compound & space group & case & functional & result & experiment \\
\hline
In₂NF₃ & I4̄2d & - & DFT-HSE06 & computed smallest valence-to-conduction band separation at the same k-point 1.95 eV; ρ 6.65 g cm⁻³; formation energy with respect to competing phases 178 meV atom⁻¹ & - \\
Sr2FeOsO6 & P-1 & - & PBE+U & V/N 13.1 A^3/atom & - \\
CoLaO₃ & Pm3̄m & - & r²SCAN+U & ρ 7.15 g cm⁻³; formation energy with respect to competing phases 36 meV atom⁻¹; density of states at the Fermi energy 0.10 per eV per atom & CoLaO3 (R-3c): density = 7280 kg/m³, or 7.28 g/cm³ (298 K, theoretical density from lattice constants) \\
alpha-MgSO₄ & - & - & an optimally tuned hybrid & computed energy band gap 10.10 eV & - \\
Bi₂EuLi₃ & P3̄m1 & - & the free ion's multiplets & effective paramagnetic moment μ_eff of the isolated f-electron ion at 300 K 7.9 Bohr magnetons & - \\
PtRb₂I₂Br₄ & I4/mmm & - & DFT-HSE06 & computed energy band gap 1.39 eV & - \\
α-PbO2-type MnF₂ & - & - & r²SCAN+U & ρ 3.98 g cm⁻³; formation energy with respect to competing phases -225 meV atom⁻¹ & density = 3.99 g/cm³ (orthorhombic high-pressure phase (II), X-ray density, X-ray diffraction) \\
CaO₂ & C2/c & start: HSE06 & G0W0@HSE06 & minimum direct energy gap Eg from HSE06-based G₀W₀ 7.72 eV; Eg^dir − Eg (HSE06+G0W0) 0.71 eV & - \\